Computed values

At the OFR2 level, triclinic Ta₃NbIr₈ in P1 (remark: doubtful: it includes the strain energy of another functional's geometry) shows an enthalpy of mixing ΔH_mix from the C2/m end members TaIr₂ and NbIr₂ of 0.136 meV/atom.
According to HSE06 hybrid DFT, the (11-20) surface of LiVSe2 in R3m (16.8 Å film) has a theoretical band-gap energy of 0.89 eV.
According to r2SCAN meta-GGA, tetragonal CaPtPdAl₂ in P4/nmm has a lattice parameter along the a axis of 4.335 Å and a c-axis length of 9.982 Å.
As measured, Pd4Se (P-421c) has a = 5.234, c = 5.647 Å (tetragonal) and a density of 10.74 g/cm³ (pycnometry). At the r2SCAN meta-GGA level, Pd4Se in P-421c shows a lattice parameter along the a axis of 5.275 Å, a c-axis length of 5.701 Å, a calculated density of 10.56 g cm⁻³, an average nearest-neighbor distance of 2.471 Å and an average distance from Se to its 8 nearest neighbors of 2.492 Å.
According to HSE06 hybrid DFT, orthorhombic Ag₂SiTe₃(0 1 0) in Cmc2₁ (film thickness 7.6 Å) has a theoretical minimum direct energy gap of 1.857 eV.
At the r2SCAN meta-GGA level, the neutral P vacancy (VP) (next to 2 Ga and 2 In) in triclinic In₆Ga₂P₃As₅ in P1 (vs. pure elements, 32 atoms/cell) shows an E_f of 2.95 eV.
At the r²SCAN+rVV10 level, tetragonal Ni₂AgCuIn₈(1 1 0) in P422 (film thickness 13.9 Å) shows a N(E) within ~0.2 eV of EF of 0.444 states/eV per atom.
According to r²SCAN+rVV10, cubic CsInBr₃ in Fm-3m has a formation energy per atom of -1.60 eV per atom.
According to DFT (PBEsol), a neutral Sc-on-In antisite (ScIn) (12-fold site) in tetragonal ScAuIn₅ in P4/mmm (vs. pure elements, 28 atoms/cell) has an E_f of -1.23 eV.
At the DFT (PBEsol) level, orthorhombic elemental selenium(1 0 0) in Cmcm (film thickness 12.4 Å) shows an average nearest-neighbor distance of 2.453 Å, a film thickness measured between the outermost atomic centers of 9.911 Å and a smallest interatomic separation of 2.424 Å.
According to DD-r²SCANH, substitutional Co on the Ca site (Co_Ca) in monoclinic CaV₂O₅ in P2₁/m (1/4 substitution) has a theoretical width of the largest electronic gap close to EF of 2.789 eV, a theoretical energy of the lowest unoccupied state relative to the highest occupied state of 2.789 eV, a total magnetic moment per cell of 3 Bohr magnetons and a maximum local spin moment of 2.678 Bohr magnetons.
According to r2SCAN meta-GGA, orthorhombic HfTi₅In₆(0 0 1) in Immm (film thickness 19.0 Å) has a theoretical band-gap energy of 0.00 eV.
According to DFT-LDA, substitutional As on the N site (AsN) (next to 3 Hf and 3 Sc) in monoclinic Sc₃Hf₂N₄ in C2/m (1/12 substitution) has a N(E) within ~0.4 eV of EF of 0.342 states/eV per atom.
According to DFT-LDA, a neutral In-on-Ga antisite (site 2 of 2) in In2Ga3AlAs6 in Pmm2 (48-atom cell, from the pure elements) (remark: doubtful: it includes the strain energy of another functional's geometry) has an E_f of 0.12 eV.
According to HSE06 hybrid DFT, a neutral Nb vacancy in TaNbC2 in R3m (28-atom cell) has a N(E) within ~0.4 eV of EF of 0.188 states/eV per atom.
At the HSE06 hybrid DFT level, orthorhombic calcium tellurate in Pbcn shows a lattice parameter along the a axis of 5.254 Å, a unit cell dimension b of 12.69 Å and a c-axis length of 4.994 Å.